DFT results

W7Se2S28 (P1, No. 1) was studied in HSE06+D3, where its volume equals 21.7 Å³ per atom.

Within r2SCAN, from the Fermi surface, Ta3Ni2Si (Fd-3m) is found to have a mean plasma frequency of 1.55 eV.